* wurtzite beryllium oxide, (10-10) biaxial strain, ε = -1%: Tersoff (force field) E_strain 2.434 meV atom⁻¹, average of the two in-plane principal stresses (tension taken as positive) -5.364 GPa
* BaPb3Sb2O (I4mm): SevenNet-0 (machine-learned potential) V/N 30.9 Å³/atom